DFT results

Formula & Space group & System & Functional & Independent-particle electronic dielectric constant ε∞ with SOC \\
\hline
triclinic PbThF8 & P-1 & gap: HSE06, wavelength: 589, thickness: 500 & PBE with spin-orbit coupling, by independent particles and with the shift to HSE06's gap & 2.84 \\